Computed values

formula, space group, theory, lattice constant a [Å], lattice constant b [Å], lattice constant c [Å]
FeB-type YPt, Pnma, GGA-PBEsol, 6.956, 4.476, 5.505